Within HSE06, cubic Pa-Ir-Sn compound PaIrSn (F-43m) is found to have a calculated band-gap energy of 0.89 eV.